Task: estimate the HSE result for the (100) surface of LaPdGe2Si (space group I4mm) (4.4 Å film) (remark: doubtful).
Answer: density of states within about 0.2 eV of the Fermi energy 0.398 states/eV per atom

Q: What does HSE give for the (110) surface of Mn4FePtNi4 (space group P4mm) (4.1 Å film)?
A: The density of states within about 0.2 eV of the Fermi energy is 0.245 states/eV per atom, the spin polarisation near the Fermi level is -11.24 % and the highest spin moment of any atom is 4.151 Bohr magnetons.

Q: What does r²SCAN+SOC give for the (100) surface of SrMgHfPt2 (space group I-4m2) (8.7 Å film)?
A: The density of states within about 0.2 eV of the Fermi energy is 0.686 states/eV per atom.

Task: estimate the HSE03 result for MgYPdAg (space group F-43m).
Answer: density of states within about 0.2 eV of the Fermi energy 0.594 states/eV per atom and average v_F 6.561 10⁵ m/s